First-principles data

indium monoselenide (InSe), free-standing 2D crystal
functional: SevenNet-l3i5 (machine-learned potential)
lowest ω_opt(Γ) (< 0 if imaginary): 30.70 1/cm

Ta (space group Im-3m)
functional: r2SCAN
density of states N(E) averaged over approximately EF ± 0.2 eV: 1.255 states/eV per atom
Fermi-surface average of vF: 6.172 10⁵ m/s